| formula | system | method | remark | E_b (>0 bound) vs. interstitial F at 4.5 Å in a-Si3N4, E_F = E_VBM(Si) [eV] | E_b (>0 bound) vs. interstitial F at 4.5 Å in a-Si3N4, E_F at Si mid-gap [eV] | E_B for F relative to F_i 4.5 Å into a-Si3N4 (E_F at Si CBM, E_B > 0 bound) [eV] |
|---|---|---|---|---|---|---|
| fluorine–nitrogen-vacancy complex in the vicinity of the Si(001)–Si3N4 interface | within non-crystalline Si3N4, 3.7 Å from interface no. 1 | DFT-HSE06 | one site in one model; not checked against measurements | 2.48 | 2.08 | 1.18 |